Computed values

formula & case & functional & work function [eV] \\
\hline
Ti2InN MAX phase & (0001) face & r2SCAN meta-GGA & 4.46 \\